DFT results

Formula  Symmetry  Case  Theory  Result
ordered Ge0.5Si2.5N4  Pm  substitutional oxygen on the nitrogen site (site 1 of 8), 1 in every 24 substituted  LDA  a-axis lattice constant 7.649 angstrom; b-axis length 2.938 angstrom; c-axis lattice parameter 7.702 angstrom; ⟨dNN⟩ (dopant site, 3-fold coordination) 1.795 angstrom; change in average atomic volume 0.652 %
Hg2CdTe3  C2  neutral Cd-on-Hg antisite, under -1.2% of biaxial strain in the (001) plane (on the ordered crystal's own axes), 24-atom cell  PBE  mean outward relaxation of the nearest neighbours around the defect -0.009 angstrom; largest host-atom relaxation distance 0.184 angstrom